Calculated properties

Task: estimate the rSCAN result for AuZnZr₂ (P4mm).
Answer: N(E) within ~0.2 eV of EF 0.356 states/eV per atom and average electron speed at the Fermi level 5.128 10⁵ m/s